Calculated properties

- NbCo2Sn (Pmma), neutral vacancy on the Co sublattice (site 1 of 2), 32-atom cell, chemical potentials of the pure elements: PBEsol E_f 0.25 eV
- ZrTi2V2N5(110) (I4/mmm), film 8.5 angstroms in thickness: PET-OMat-S (machine-learned potential) surface formation energy 0.85 J/m2
- Zr3Co4Ge2Si2 (Immm), neutral Co-on-Ge antisite defect, supercell size: 33 atoms: PBEsol density of states N(E) averaged over approximately EF ± 0.4 eV 0.780 states/eV per atom
- SrAg2BiF8 (P-1), neutral vacancy on the Ag sublattice, 36-atom cell, chemical potentials of the pure elements: r2SCAN+SOC (remark: doubtful: it includes the strain energy of another functional's geometry) E_f 2.02 eV
- TaNi7 (Fm-3m): r²SCAN (remark: doubtful: two programs disagree under PBEsol) density of states N(E) averaged over approximately EF ± 0.4 eV 0.906 states/eV per atom, spin polarization ratio near the Fermi energy -56.50 %
- Mg2IrSi2 (P4/mbm), neutral vacancy on the Mg sublattice, 40-atom cell, chemical potentials of the pure elements: LDA E_f 1.70 eV
- TiMo2TaS8 (P-6m2), Fe substituting for Mo, 1 in 6: HSE06 spin polarization ratio near the Fermi energy -32.01 %, highest spin magnetic moment among all atomic sites 2.575 Bohr magnetons
- Sc2ZnAl3 (R-3m), Lu atom occupying a Sc lattice site, 1-in-8 replacement: HSE06 density of states N(E) averaged over approximately EF ± 0.4 eV 0.537 states/eV per atom